## CaTiO3 perovskite containing 1 titanium vacancy and 2 oxygen vacancies per 8 formula units, lowest arrangement found, stress-free, space group P1, pseudocubic axes a ≤ b ≤ c
DFT-LDA results
remark: the same calculation in PBEsol on the r2SCAN+rVV10 structure missed its lab check
optical permittivity along a: 5.38
optical permittivity along b: 5.44
optical permittivity along c: 5.40

## anatase cell of 12 TiO2 units with 4 Mg and 8 Ta occupying Ti positions, lowest arrangement found, stress-free, space group P-1, the ideal anatase cell's axes a ≤ b
DFT-LDA results
remark: the same calculation in PBEsol on the r2SCAN+rVV10 structure missed its lab check
optical permittivity along a: 4.41
optical permittivity along b: 4.60
optical permittivity along c: 4.20

## perovskite BaTiO3 with 1 Ga for Ti and 1 F for O in 8 formula units, lowest arrangement found, stress-free, space group Cm, pseudocubic axes a ≤ b ≤ c
DFT (PBEsol) results
remark: the same calculation in PBEsol on the r2SCAN+rVV10 structure missed its lab check
optical permittivity along a: 5.93
optical permittivity along b: 5.93
optical permittivity along c: 5.39

## KNbO3 with the perovskite structure, (001) film at +1% biaxial strain, space group Amm2, pseudocubic axes a ≤ b
DFT-LDA results
remark: the same calculation in PBEsol on the r2SCAN+rVV10 structure missed its lab check
optical permittivity along a: 5.46
optical permittivity along b: 5.46
optical permittivity along c: 6.03

## rutile-phase TiO2 containing 1 Al in place of Ti and 1 F in place of O per 8 formula units, lowest arrangement found, stress-free, space group Cm, the ideal rutile cell's axes a ≤ b
PBEsol on r2SCAN+rVV10 geometries results
remark: this method missed its lab check
optical permittivity along a: 6.31
optical permittivity along b: 6.31
optical permittivity along c: 7.38

## rutile cell of 8 TiO2 formula units with 2 Ti replaced with Sc and 1 O atom removed, lowest arrangement found, (110) film clamped to the lattice of SnO2, space group Cm, the ideal rutile cell's axes a ≤ b
r2SCAN+rVV10 results
remark: not checked against measurements; for one orientation of the dopants; from finite fields, so perhaps 2-3% low
optical permittivity along a: 5.12
optical permittivity along b: 5.14
optical permittivity along c: 5.79

## TiO2:Zr (rutile, 1 Zr_Ti in 8 f.u.), (101) film clamped to the lattice of IrO2, space group P-1, the ideal rutile cell's axes
DFT-LDA results
remark: the same calculation in PBEsol on the r2SCAN+rVV10 structure missed its lab check; for one orientation of the dopants; its symmetry isn't settled
optical permittivity along a: 7.25
optical permittivity along b: 6.96
optical permittivity along c: 8.23

## Mg-substituted anatase TiO2 with 1 Mg on the Ti sublattice and 1 vacancy on the O sublattice per 12 f.u., lowest arrangement found, stress-free, space group P1, the ideal anatase cell's axes a ≤ b
PBEsol on r2SCAN+rVV10 geometries results
remark: this method missed its lab check
optical permittivity along a: 6.18
optical permittivity along b: 5.75
optical permittivity along c: 5.68

## rutile-type TiO2, (111) film at +3% biaxial strain, space group Cc, the ideal rutile cell's axes a ≤ b
PBEsol on r2SCAN+rVV10 geometries results
remark: this method missed its lab check
optical permittivity along a: 6.80
optical permittivity along b: 6.80
optical permittivity along c: 8.55

## TiO2:Ge (rutile, 7 Ge_Ti in 8 f.u.), one quasi-random cell, stress-free, space group Immm, the ideal rutile cell's axes a ≤ b
PBEsol on r2SCAN+rVV10 geometries results
remark: this method missed its lab check
optical permittivity along a: 4.59
optical permittivity along b: 4.59
optical permittivity along c: 5.06

## rutile cell of 8 TiO2 formula units with 2 Ti replaced with Al and 1 O atom removed, lowest arrangement found, (001) film at -1% biaxial strain, space group Cm, the ideal rutile cell's axes a ≤ b
DFT-LDA results
remark: the same calculation in PBEsol on the r2SCAN+rVV10 structure missed its lab check
optical permittivity along a: 5.71
optical permittivity along b: 5.71
optical permittivity along c: 6.56

## rutile cell of 16 TiO2 formula units with 2 Ti replaced with Al and 1 O atom removed, lowest arrangement found, (110) film strained 50% of the way to the lattice of RuO2, space group Cm, the ideal rutile cell's axes a ≤ b
DFT (PBEsol) results
remark: the same calculation in PBEsol on the r2SCAN+rVV10 structure missed its lab check; the rutile cell can't hold a distortion that may lower it; for one orientation of the dopants
optical permittivity along a: 6.23
optical permittivity along b: 6.23
optical permittivity along c: 7.28

## TiO2:Hf (rutile, 1 Hf_Ti in 8 f.u.), (001) film at +2% biaxial strain, space group P1, the ideal rutile cell's axes a ≤ b
DFT (PBEsol) results
remark: the same calculation in PBEsol on the r2SCAN+rVV10 structure missed its lab check
optical permittivity along a: 6.32
optical permittivity along b: 6.33
optical permittivity along c: 7.90

## rutile-phase TiO2 containing 1 Sr in place of Ti and 2 F in place of O per 8 formula units, lowest arrangement found, stress-free, space group Imm2, the ideal rutile cell's axes a ≤ b
DFT-LDA results
remark: the same calculation in PBEsol on the r2SCAN+rVV10 structure missed its lab check
optical permittivity along a: 5.40
optical permittivity along b: 5.40
optical permittivity along c: 5.75

## a (001) superlattice of rutile TiO2 and SnO2, 2 and 2 cation planes in turn, stress-free, space group P-421m, the ideal rutile cell's axes a ≤ b
DFT-LDA results
remark: the same calculation in PBEsol on the r2SCAN+rVV10 structure missed its lab check
optical permittivity along a: 5.76
optical permittivity along b: 5.76
optical permittivity along c: 6.31

## Ruddlesden-Popper Sr2TiO4 with 2 La and 2 Na substituting for Sr per 4 formula units, lowest arrangement found, stress-free, space group Cmm2, the ideal Ruddlesden-Popper cell's axes a ≤ b
PBEsol on r2SCAN+rVV10 geometries results
remark: this method missed its lab check
optical permittivity along a: 5.09
optical permittivity along b: 5.09
optical permittivity along c: 4.63

## 8-formula-unit perovskite SrTiO3 cell containing 1 Sr in place of Ti and 1 vacant O site, lowest arrangement found, stress-free, space group P1, pseudocubic axes a ≤ b ≤ c
PBEsol on r2SCAN+rVV10 geometries results
remark: this method missed its lab check
optical permittivity along a: 5.38
optical permittivity along b: 5.35
optical permittivity along c: 5.23

## perovskite SrZrO3, (001) film at -3% biaxial strain, space group P21/m, pseudocubic axes a ≤ b
DFT (PBEsol) results
remark: the same calculation in PBEsol on the r2SCAN+rVV10 structure missed its lab check
optical permittivity along a: 4.68
optical permittivity along b: 4.66
optical permittivity along c: 4.71

## a (100) superlattice of rutile TiO2 and GeO2, 3 and 1 cation planes in turn, stress-free, space group P2/m, the ideal rutile cell's axes
DFT-LDA results
remark: the same calculation in PBEsol on the r2SCAN+rVV10 structure missed its lab check
optical permittivity along a: 6.32
optical permittivity along b: 6.38
optical permittivity along c: 7.83

## Ti-site-substituted SrTiO3 in the perovskite structure (6 Hf per 8 f.u.), one quasi-random cell, stress-free, space group P21, pseudocubic axes a ≤ b ≤ c
DFT-LDA results
remark: the same calculation in PBEsol on the r2SCAN+rVV10 structure missed its lab check
optical permittivity along a: 4.81
optical permittivity along b: 4.83
optical permittivity along c: 4.70

## anatase TiO2 with 1 Ti replaced by Si in a supercell of 8 formula units, (001) film at -2% biaxial strain, space group P-42m, the ideal anatase cell's axes a ≤ b
DFT (PBEsol) results
remark: the same calculation in PBEsol on the r2SCAN+rVV10 structure missed its lab check
optical permittivity along a: 6.33
optical permittivity along b: 6.33
optical permittivity along c: 5.92

## rutile TiO2 with 1 La for Ti and 1 V for Ti in 8 formula units, lowest arrangement found, stress-free, space group P1, the ideal rutile cell's axes a ≤ b
DFT-LDA results
remark: the same calculation in PBEsol on the r2SCAN+rVV10 structure missed its lab check; the rutile cell is partly reconstructed
optical permittivity along a: 5.79
optical permittivity along b: 5.74
optical permittivity along c: 6.49

## Sr3Ti2O7 in the Ruddlesden-Popper structure with 2 substitutional Ba on the Sr sublattice per 2-formula-unit cell, lowest arrangement found, stress-free, space group I4/mmm, the ideal Ruddlesden-Popper cell's axes a ≤ b
PBEsol on r2SCAN+rVV10 geometries results
remark: this method missed its lab check
optical permittivity along a: 5.67
optical permittivity along b: 5.67
optical permittivity along c: 5.32

## (La, Ga) co-substituted perovskite CaTiO3 (1 La on Ca sites and 1 Ga on Ti sites per 8 formula units), one quasi-random cell, stress-free, space group P1, pseudocubic axes a ≤ b ≤ c
PBEsol on r2SCAN+rVV10 geometries results
remark: this method missed its lab check
optical permittivity along a: 5.96
optical permittivity along b: 5.95
optical permittivity along c: 5.97

## Ca-deficient perovskite CaTiO3 with 1 Ca-site vacancy and 2 Ca-site La per 8 f.u., lowest arrangement found, stress-free, space group Pmm2, pseudocubic axes a ≤ b ≤ c
DFT (PBEsol) results
remark: the same calculation in PBEsol on the r2SCAN+rVV10 structure missed its lab check
optical permittivity along a: 5.96
optical permittivity along b: 6.22
optical permittivity along c: 5.76

## rutile cell of 8 TiO2 formula units with 2 Ti replaced with B and 1 O atom removed, lowest arrangement found, stress-free, space group P1, the ideal rutile cell's axes a ≤ b
PBEsol on r2SCAN+rVV10 geometries results
remark: this method missed its lab check; the rutile cell is probably only metastable
optical permittivity along a: 5.18
optical permittivity along b: 4.98
optical permittivity along c: 6.49

## perovskite SrTiO3/SrZrO3 (110) superlattice, 1 and 1 cation planes in turn, stress-free, space group P21, pseudocubic axes a ≤ b
DFT (PBEsol) results
remark: the same calculation in PBEsol on the r2SCAN+rVV10 structure missed its lab check
optical permittivity along a: 5.17
optical permittivity along b: 5.20
optical permittivity along c: 4.84

## rutile TiO2 with 1 Ge for Ti in 8 formula units, (110) film clamped to the lattice of SnO2, space group P1, the ideal rutile cell's axes a ≤ b
PBEsol on r2SCAN+rVV10 geometries results
remark: this method missed its lab check; for one orientation of the dopants
optical permittivity along a: 6.45
optical permittivity along b: 6.48
optical permittivity along c: 7.15

## rutile cell of 8 TiO2 formula units with 2 Ti replaced with Sc and 1 O atom removed, lowest arrangement found, (101) film clamped to the lattice of RuO2, space group P1, the ideal rutile cell's axes
DFT (PBEsol) results
remark: the same calculation in PBEsol on the r2SCAN+rVV10 structure missed its lab check
optical permittivity along a: 5.96
optical permittivity along b: 5.76
optical permittivity along c: 6.46

## rutile-phase TiO2 containing 1 Ca in place of Ti and 2 F in place of O per 16 formula units, lowest arrangement found, stress-free, space group P1, the ideal rutile cell's axes a ≤ b
DFT (PBEsol) results
remark: the same calculation in PBEsol on the r2SCAN+rVV10 structure missed its lab check; the rutile cell can't hold a distortion that may lower it
optical permittivity along a: 6.46
optical permittivity along b: 6.43
optical permittivity along c: 7.61

## (Nb, N) co-substituted perovskite CaTiO3 (1 Nb on Ti sites and 1 N on O sites per 8 formula units), lowest arrangement found, stress-free, space group P1, pseudocubic axes a ≤ b ≤ c
PBEsol on r2SCAN+rVV10 geometries results
remark: this method missed its lab check
optical permittivity along a: 6.20
optical permittivity along b: 6.21
optical permittivity along c: 6.47

## perovskite SrTiO3/LaAlO3 (111) superlattice, 2 and 2 cation planes in turn, stress-free, space group R3, pseudocubic axes a ≤ b ≤ c
PBEsol on r2SCAN+rVV10 geometries results
remark: this method missed its lab check; functionals give different space groups
optical permittivity along a: 5.31
optical permittivity along b: 5.31
optical permittivity along c: 5.31